DFT results

## HfO2 (space group P42/nmc), Sn on Hf's site
HSE06 results
closest tin–oxygen distance, charge state 0: 1.99 Å
Sn dopant offset from the lattice site at q = 0: 0.03 Å
closest tin–oxygen distance, charge state -2: 2.36 Å
Sn dopant offset from the lattice site at q = -2: 0.01 Å